{"compound": "Ba2HfO4", "space_group": "I4/mmm", "system": "neutral Hf vacancy, Hf-rich", "method": "r²SCAN", "E_f (unrelaxed) [eV]": 17.96, "ΔM_net [μ_B]": 2}
{"compound": "cesium rubidium indium phosphide Cs₂RbInP₂", "space_group": "Ibam", "system": "In antisite on the Rb site, Δμ at the growth limit of lowest defect ΔHf", "method": "r²SCAN+rVV10 with HSE06 band edges", "charge-state +2 formation energy (EF at the VB maximum) [eV]": 0.10, "charge-state +1 formation energy (EF at the VB maximum) [eV]": 0.46, "charge-state 0 formation energy (EF at the VB maximum) [eV]": 0.90, "charge-state -1 formation energy (EF at the VB maximum) [eV]": 2.56, "charge-state -2 formation energy (EF at the VB maximum) [eV]": 4.96}